First-principles data

We ran LAK on r2SCAN geometries on an O atom (bonded to 3 Ga; 2.91 Å from the defect) at an O vacancy (charge +2; the missing O was bonded to 3 In; nearest metals In at 1.9 Å, In at 2.3 Å, In at 2.3 Å, Ga at 3.0 Å and Ga at 3.5 Å) in non-crystalline InGaZnO4 formed by cooling at 3 kelvin per picosecond (remark: such values missed their lab check; a learned potential made the glass) and found that its ¹⁷O NMR quadrupolar coupling parameter C_Q is 4.77 MHz.